Simulation summary

formula  case  theory  net number of unpaired electrons at 1 Å  net number of unpaired electrons at 1.1 Å  net number of unpaired electrons at 1.2 Å  net number of unpaired electrons at 1.3 Å  net number of unpaired electrons at 1.4 Å  net number of unpaired electrons at 1.5 Å
an isolated pair of neutral Lu and Re atoms  lowest electronic state found, spin-unrestricted  scalar-relativistic r²SCAN  0.00  0.00  0.00  0.00  0.00  0.00